First-principles data

electron-induced dipolar dissociation of gaseous GeH(NH2) into GeH⁺ and NH2⁻ by ωB97M-V//ωB97X-D3(BJ) (remark: not checked against measurements) → thermochemical threshold energy at 0 K 10.75 eV
the reaction Ru(hfac)2* + O* → Ru(CF3C(O)CC(CF3)O)(hfac)* + OH* on Ru(0001), hfac: hexafluoroacetylacetonate by harmonic transition-state theory on r2SCAN+rVV10//rev-vdW-DF2 (remark: the same calculation in rev-vdW-DF2 missed its lab check on barriers) → log10 of the forward rate constant in s⁻¹ (200 °C, per site at unit coverages) -8.8, log10 of the forward rate constant in s⁻¹ (300 °C, per site at unit coverages) -4.9, log10 of the forward rate constant in s⁻¹ (400 °C, per site at unit coverages) -2.2, log10 of the backward rate constant in s⁻¹ (300 °C, per site at unit coverages) 3.2
a free-standing (110) film of 16 cation layers cut from rock salt (Fm-3m) ZnO, bare by r2SCAN+rVV10 (remark: not checked against measurements; the k-mesh can miss a band edge) → ionisation energy (mean of both faces) 5.30 eV, electron affinity (mean of both faces) 4.66 eV, theoretical band gap (counting any surface states) 0.64 eV
ZrO2:In (12.5 cat%) in the monoclinic P21/c phase with compensating V_O on 3.12% of sites, zero external stress, random alloy modelled by one Zr28In4O62 SQS by HSE06 → mean static permittivity (at fixed strain) 18.6, lowest principal static permittivity (at fixed strain) 16.2, middle principal static permittivity (at fixed strain) 19.0, highest principal static permittivity (at fixed strain) 20.5
breakdown of Rh(PF3)3 already adsorbed on Al/Rh-terminated RhAl(110) into Rh(PF3)2* and PF3* by optB88-vdW//rev-vdW-DF2 (remark: this method puts whole depositions too far uphill) → reaction energy (each species adsorbed separately) -0.73 eV
Ta(NH3)I3_ads → Ta(NH2)(HI)I2_ads on TaN(10-11) (ε phase, N surface termination) by harmonic transition-state theory on RPBE//rev-vdW-DF2 (remark: only an estimate, as no saddle converged) → log10 of the forward rate constant in s⁻¹ (200 °C) -8.8, log10 of the forward rate constant in s⁻¹ (300 °C) -4.8, log10 of the forward rate constant in s⁻¹ (400 °C) -2.0, log10 of the backward rate constant in s⁻¹ (300 °C) 5.3
wurtzite GaN in P63mc, Mo on Ga's site, charge +3, no free-carrier scattering, 1e20 defects/cm³, averaged over directions by PBEsol (partly with r2SCAN force constants) + T-matrix and Boltzmann transport (remark: the same calculation in r2SCAN missed its lab check on dopants that give free carriers; the defect's scattering is probably a little low; from a small supercell, whose images affect the defect strongly) → lattice thermal conductivity at 300 K (with only the defect's force-constant change) 119 W/(m K)
wurtzite GaN doped with 33.3% Gd on the cation sites, (0001) monodomain film, in-plane biaxial strain -2%, a single quasi-random Ga32Gd16N48 configuration by r2SCAN (remark: the same calculation in r2SCAN+rVV10 missed its lab check) → piezoelectric constant d33,f of a clamped film (along its normal) 3.78 pm/V
single platinum solute atom on a substitutional site 4.1 Å below the (111) surface of copper by r2SCAN+rVV10 on rescaled rev-vdW-DF2 geometries (remark: the same calculation in rev-vdW-DF2 missed its lab check on pure metals) → substitution energy (Pt taken from solid Pt, Cu returned to solid Cu) -0.66 eV
neutral Se atom interacting with a neutral Pt atom in vacuum, lowest state found, a positive value means Pt is the positive end of the dipole by scalar-relativistic r2SCAN → dipole moment (0.35 Å apart) -3.04 D, dipole moment (0.4 Å apart) -2.44 D, dipole moment (0.45 Å apart) -2.84 D, dipole moment (0.5 Å apart) -3.84 D, dipole moment (0.6 Å apart) -2.73 D, dipole moment (0.7 Å apart) -2.23 D
rock salt GaN with Ca on 16.7% of the cation sites and Hf on 16.7% of the cation sites, stress-free, one quasi-random Ga32Ca8Hf8N48 cell by HSE06 on r2SCAN+rVV10 geometries (remark: not checked against measurements) → highest filled level relative to the wurtzite phase's (aligned at the anions) -0.24 eV, lowest empty level relative to the wurtzite phase's (aligned at the anions) -0.04 eV
a free-standing (100) film of 6 cation layers cut from rutile (P42/mnm) TiO2, 2×2 cell, with 3 × (O replaced by 2 F) on each face per 54 Å² cell by one-shot HSE06 on r2SCAN+rVV10 orbitals and geometries (remark: not checked against measurements; the k-mesh can miss a band edge) → ionisation energy (mean of both faces) 9.39 eV